Within PBE, In substituting for Si (next to 4 Co, 2 Pt and 2 Si) in CoPtSi2 (Pmc21) (25% In) is found to have a density of states within about 0.4 eV of the Fermi level of 0.493 states/eV per atom.
A neutral gold vacancy in Au2Na intermetallic (Fd-3m, No. 227) (24-atom supercell) was studied in r2SCAN+D3(BJ), where its density of states within about 0.4 eV of the Fermi level equals 0.251 states/eV per atom.
6R-TaS2 was studied in r2SCAN+SOC, where its density of states within about 0.4 eV of the Fermi level equals 0.503 states/eV per atom.
Within PBEsol, zirconium on the niobium site in TaNbAl6 intermetallic (P4/mmm, No. 123) (site fraction 1/4) is found to have a density of states within about 0.4 eV of the Fermi level of 0.196 states/eV per atom.